- zinc-blende ZnS in F-43m, #216, +1.6% uniaxial deformation along [111]: PET-OMat-S (machine-learned potential) energy relative to the unstrained cell 1.826 meV/atom, uniaxial stress, positive in tension 1.835 GPa
- 27R-carborundum, +3.6% strain along the [1-100] axis, no transverse cell relaxation: PBEsol energy relative to the unstrained cell 19.43 meV/atom, uniaxial stress, positive in tension 16.62 GPa
- Bi2RuFeO6 in R3, #146, (0001) in-plane biaxial strain of +1%: MACE-MPA-0 (machine-learned potential) (remark: doubtful: the reference from which the result counts may be unsound) energy relative to the unstrained cell -1.974 meV/atom
- TaW in Cmmm, #65, -4.5% uniaxial deformation along [010]: MACE-MPA-0 (machine-learned potential) energy relative to the unstrained cell 27.58 meV/atom, uniaxial stress, positive in tension -11.47 GPa